{"compound": "CsK2LiCl4", "space_group": "Cmmm", "method": "HISS+SOC", "remark": "doubtful: the cell and its end members may not have kept one structure", "excess enthalpy over a mechanical mixture of Cmmm CsK3Cl4 and Cmmm CsLi3Cl4 [meV atom⁻¹]": -2.586}